First-principles data

Task: estimate the PBEsol result for CuRuBa2N (P4/mmm).
Answer: formation energy -0.19 eV atom⁻¹

Q: What does optB88-vdW give for CuRh2W (Pmmm)?
A: The formation energy is -0.13 eV atom⁻¹.